Computed values

| compound | symmetry | functional | elastic shear modulus [GPa] | modulus of elasticity in tension [GPa] |
|---|---|---|---|---|
| Hf4TaN4 | I4/m | r2SCAN meta-GGA | 158 | 395 |
| Cd2Si2As3P | C2 | r²SCAN+rVV10 | 36 | 93 |
| CuNbS2 | P63mc | r2SCAN meta-GGA | 63 | 163 |
| rhombohedral La₂MgNiO₆ | No. 148 | r²SCAN+rVV10 | 76 | 199 |
| Fe3Ni | P4/mmm | r2SCAN meta-GGA | 82 | 214 |
| hexagonal BiCuGeY₂ | No. 194 | r2SCAN meta-GGA | 48 | 120 |
| Ca4TeS3 | I4/mmm | r2SCAN meta-GGA | 37 | 90 |
| monoclinic Bi₅S₇ | No. 12 | r²SCAN+rVV10 | 15 | 40 |
| Li3Mn3Ti2O10 | P-1 | r²SCAN+U | 66 | 165 |
| ZrSi2-type Ge₂Lu | - | r2SCAN meta-GGA | 53 | 130 |
| orthorhombic FHMgO | No. 62 | r²SCAN+rVV10 | 51 | 127 |
| rhombohedral CdCl₂ | No. 166 | r²SCAN+rVV10 | 12 | 30 |
| Tm3CrO6 | R-3 | r²SCAN+U | 75 | 196 |
| triclinic N₃SrW | No. 1 | r2SCAN meta-GGA | 60 | 154 |
| NaHSO4·H2O | Cc | r²SCAN+rVV10 | 15 | 38 |
| tetragonal Ni₄P₂Ti | No. 136 | r2SCAN meta-GGA | 78 | 209 |